| Compound | Case | Theory | Remark | Core-level N 1s binding-energy shift (relative to N bonded to 2 C and Zr in gaseous ZrCp(NMe2)3, a mean over 3 such atoms) [eV] | Initial-state part of the N 1s shift (relative to N bonded to 2 C and Zr in gaseous ZrCp(NMe2)3, a mean over 3 such atoms) [eV] | Final-state (screening) part of the N 1s shift (relative to N bonded to 2 C and Zr in gaseous ZrCp(NMe2)3, a mean over 3 such atoms) [eV] |
|---|---|---|---|---|---|---|
| dehydrated amorphous SiO2 with strained, exposed Si sites and 1.4 free OH/nm² | N atom (bonded to 2 C and Zr, and to Si of the surface; one of 2 alike) of intact adsorbed ZrCp(NMe2)3, at a coverage of 0.69/nm² | r2SCAN ΔSCF on r2SCAN+rVV10 geometries | not checked against measurements; one small patch, and a learned potential made the glass; the surface is metastable, as it has a lower form; partly dissociated, with a bond stretched by over 18%; at best metastable, as a reacted form is lower | 2.22 | 2.76 | -0.54 |